Simulation summary

| crystal | system | functional | remark | result |
|---|---|---|---|---|
| a-GaZnO (Ga:Zn = 2:1) | O vacancy holding one H (charge 0; as H on metal; the missing O was bonded to 2 Ga and 1 Zn; nearest metals Ga at 1.6 Å, Zn at 1.8 Å, Ga at 3.0 Å, Zn at 3.3 Å and Ga at 3.4 Å) | LAK on r2SCAN geometries | not checked against measurements; a learned potential made the glass; this form is never the stable one in HSE06 | standard deviation of the full EPR spectrum due to In, Ga and H hyperfine splittings 66.2 mT; standard deviation of the complete electron paramagnetic resonance line shape from hyperfine coupling to all indium, gallium and hydrogen nuclei but the single largest contributor 31.6 mT; unpaired-spin participation ratio relative to the cell size (about 170 atoms) 0.045 |
| a-GaZnO (Ga:Zn = 5:1) | O vacancy (charge +1; the missing O was bonded to 4 Ga; nearest metals Ga at 1.8 Å, Ga at 2.0 Å, Ga at 2.2 Å, Ga at 2.4 Å and Ga at 3.0 Å) | HSE06 on r2SCAN geometries | not checked against measurements; a learned potential made the glass; this form is never the stable one in HSE06 | standard deviation of the full EPR spectrum due to In, Ga and H hyperfine splittings 131.3 mT; standard deviation of the complete electron paramagnetic resonance line shape from hyperfine coupling to all indium, gallium and hydrogen nuclei but the single largest contributor 7.0 mT; unpaired-spin participation ratio relative to the cell size (about 170 atoms) 0.023 |
| amorphous oxide with a metal composition of In:Ga:Zn = 5:1:6 | O vacancy with one H 3.5 Å away (charge 0; as H on metal; the missing O was bonded to 3 In; the metals nearest to the vacant site are In at 2.0 Å, In at 2.3 Å, In at 2.5 Å, In at 2.8 Å and Zn at 3.4 Å) | LAK on r2SCAN geometries | not checked against measurements; a learned potential made the glass; it may ionize in a larger cell; this form is never the stable one in HSE06 | standard deviation of the full EPR spectrum due to In, Ga and H hyperfine splittings 293.6 mT; standard deviation of the complete electron paramagnetic resonance line shape from hyperfine coupling to all indium, gallium and hydrogen nuclei but the single largest contributor 14.0 mT; unpaired-spin participation ratio relative to the cell size (about 160 atoms) 0.053 |
| a-InGaO (In:Ga = 1:5) | O vacancy holding one H (charge 0; with one electron trapped on metals) | LAK on r2SCAN geometries | not checked against measurements; a learned potential made the glass; such forms are almost never the stable ones; some sites may ionize in a larger cell; some sites aren't minima in HSE06; some sites have a separate and much higher structure than the next lower charge's | average overall EPR linewidth (standard deviation) from In, Ga and H hyperfine interactions for 25 sites 231.8 mT; minimum standard deviation of the full EPR spectrum due to In, Ga and H hyperfine coupling among 25 sites 74.6 mT; maximum standard deviation of the full EPR spectrum due to In, Ga and H hyperfine coupling among 25 sites 676.6 mT; site-to-site variability (1σ) of the overall EPR envelope width, taken as a standard deviation, from In, Ga and H hyperfine structure (25 sites) 169.4 mT |
| amorphous oxide with a metal composition of In:Ga:Zn = 3:2:1 | O vacancy with one H 3.1 Å away (charge 0; as H on metal; the missing O was bonded to 2 In and 2 Ga; the metals nearest to the vacant site are Zn at 2.2 Å, In at 2.2 Å, In at 2.3 Å, In at 2.5 Å and Ga at 3.6 Å) | HSE06 on r2SCAN geometries | not checked against measurements; a learned potential made the glass; it may ionize in a larger cell; this form is never the stable one in HSE06 | standard deviation of the full EPR spectrum due to In, Ga and H hyperfine splittings 380.8 mT; standard deviation of the complete electron paramagnetic resonance line shape from hyperfine coupling to all indium, gallium and hydrogen nuclei but the single largest contributor 50.6 mT; unpaired-spin participation ratio relative to the cell size (about 170 atoms) 0.048 |